Crystal, Space group, Case, Theory, Remark, Result
In4GaSb5, Imm2, "+2.4% biaxial strain in the (001) plane, other dimensions held", PBEsol, -, ΔE vs. the undeformed cell 10.99 meV atom⁻¹; avg. in-plane stress (+ = tension) 2.092 GPa
Al5CoLa, P4/mmm, -, r2SCAN, -, e-ph resistivity at 300 K (I ∥ ab) 10.13 μΩ·cm; c-axis resistivity due to electron-phonon scattering at 300 K 44.33 μΩ·cm; total EPC strength λ 0.245; electronic mean free path ℓ at 300 K 14.34 nm
Br4HfI2Rb2, C2/m, +2.4% [010] uniaxial strain, PBEsol, -, lowest optical phonon frequency at Γ (imaginary shown as negative) 15.99 cm^-1; average ε_∞ 3.708; orientationally averaged refractive index in the long-wavelength limit 1.926
rhenium nitride tetrachloride, I4, under an applied pressure of 4 GPa, HSE06, -, theoretical minimum direct band gap 1.906 eV
AlCdGeN3, P21, -, r2SCAN, -, conduction-band effective mass 0.24 m₀
CdCsSb, P63/mmc, -, PBEsol, without LO-TO splitting, highest Γ-point phonon frequency 160 cm^-1
In5AlAs2Sb4, P3m1, -1% biaxial strain in the (0001) plane, r2SCAN, -, lowest optical phonon frequency at Γ (imaginary shown as negative) 24.50 cm^-1
CdMg3O4, P-6m2, -, r2SCAN, -, formation enthalpy -2.43 eV per atom